* titanium nitride, (001) face, 8.4 Å thick: r²SCAN surface energy γ 1.55 J m-2
* RuNiGeSi (P21), (100) surface, 4.7 Å film: vdW-DF (remark: doubtful: it includes the strain energy of another functional's geometry) surface energy γ 1.20 J m-2
* FeCoPt2 (Pmmm), (110) surface, 6.6 Å film: GGA-PBE (remark: doubtful: the reference from which the result counts may be unsound) surface energy γ 0.86 J m-2
* epsilon-hafnium dihydride (No. 139), (100) face, 5.2 Å thick: LDA (VWN) (remark: doubtful: it includes the strain energy of another functional's geometry) surface energy γ 2.22 J m-2